First-principles data

DFT (r2SCAN) run on aluminum nitride (P63mc), ordered Cd-for-Al substitution (1 per 8 Al sites), wurtzite structure, neutral Al7CdN8 cell of symmetry P3m1, in shear on (10-10) along [-12-10], other stresses relaxed finished: magnetic moment (per 16-atom cell, at 17.5% shear strain) = 1 μB, magnetic moment (per 16-atom cell, at 21% shear strain) = 1 μB, magnetic moment (per 16-atom cell, at 24.5% shear strain) = 0.99 μB, magnetic moment (per 16-atom cell, at 26.2% shear strain) = 0.99 μB, magnetic moment (per 16-atom cell, at 28% shear strain) = 0.95 μB